At the ωB97M-V//ωB97X-D3(BJ) level, C–Br bond scission on electron attachment to gas-phase CBr giving C⁻ and neutral Br (remark: not checked against measurements) shows a minimum energy thermochemically required for the reaction at 0 K of 1.99 eV. According to CCSD(T)//ωB97X-D3(BJ), ion-pair production in the gas phase (e + ReOF3 → ReOF2⁺ + F⁻ + e) (remark: not checked against measurements; a ground state's spin is unsure) has a minimum energy thermochemically required for the reaction at 0 K of 10.28 eV. According to PBE0-D3(BJ)//ωB97X-D3(BJ), the gas-phase dissociative electron attachment e⁻ + Mo(O)Et → MoO⁻ + C2H5 (remark: not checked against measurements; a ground state's spin is unsure) has a minimum energy thermochemically required for the reaction at 0 K of 1.71 eV. At the PBE0-D3(BJ)//ωB97X-D3(BJ) level, the ion-pair process e⁻ + RhH(CO)4 → [RhH(CO)3]⁻ + [CO]⁺ + e⁻ (gas phase) (remark: not checked against measurements) shows a minimum energy thermochemically required for the reaction at 0 K of 13.58 eV.